DFT results

bare Cu(111), surface Cu atom (bonded to 9 Cu, and to S of the adsorbate; 0.1 Å above the adsorbate-free surface's top heavy atom) beside intact adsorbed MeSH, coverage 1.14 per nm²
functional: r2SCAN on r2SCAN+rVV10 geometries
Bader charge of Cu (ground state): 0.09 e
Bader charge of Cu (with the core hole, counting its charge): 0.59 e